First-principles data

With r2SCAN+rVV10 + harmonic transition-state theory on rescaled r2SCAN geometries and vibrations, we obtain for Cl migration by the interstitial mechanism in Nb2N [P-31m] (at rest Cl takes a site of N and pushes that atom out, in the slowest direction, along [001]) (remark: not checked against measurements; the lowest interstitial has a host atom off its site, which may take a high barrier to reach; in the undisturbed crystal it would dissolve less, bind to vacancies more strongly and perhaps move faster; the small cell strains the saddle, raising its energy; most of the impurity would be trapped at vacancies, so a measured diffusivity would be lower; reaching this path from the most stable site may cost more) a log10 of the diffusivity in m²/s (100 °C) of -44.0, a log10 of the diffusivity in m²/s (400 °C) of -27.4, a log10 of the diffusivity in m²/s (800 °C) of -19.7, an activation energy of diffusion (Arrhenius slope at 400 °C) of 2.76 eV and a log10 of the diffusion prefactor D0 in m²/s (400 °C) of -6.7.